{"compound": "O3-NaCoO2", "space_group": "R-3m", "system": "-0.5% biaxial strain in the (0001) plane", "method": "GGA-PBEsol", "energy relative to the unstrained cell [meV/atom]": 0.653, "mean in-plane stress, positive in tension [GPa]": -1.896}
{"compound": "ordered Mg0.5Zn0.5Se", "space_group": "#156", "method": "PET-OMAD-S (machine-learned potential)", "elastic constant C44 [GPa]": 14.32, "Poisson's ratio (Hill average)": 0.350, "longitudinal speed of sound in a polycrystal [km/s]": 4.256, "transverse speed of sound in a polycrystal [km/s]": 2.043, "elastic Debye temperature [K]": 236.3}